Calculated properties

## BaZn3Ga [I4mm], neutral Zn self-interstitial, 25-atom cell, from the pure elements
DFT-LDA results
remark: doubtful: it includes the strain energy of another functional's geometry
ΔE_f: 0.49 eV

## UPdSn [P63/mmc], neutral U-site vacancy, 36-atom cell, from the pure elements
r2SCAN meta-GGA results
ΔE_f: 1.14 eV

## YFePd6 [P4/mmm], neutral Fe vacancy, 32-atom cell, from the pure elements
HSE06 hybrid DFT results
remark: doubtful: it includes the strain energy of another functional's geometry
ΔE_f: 2.41 eV

## Zr2Pd2Cu2GaAl [P-4m2], neutral Pd-on-Al antisite defect, 32-atom cell, from the pure elements
HSE06 hybrid DFT results
remark: doubtful: it includes the strain energy of another functional's geometry
ΔE_f: 0.86 eV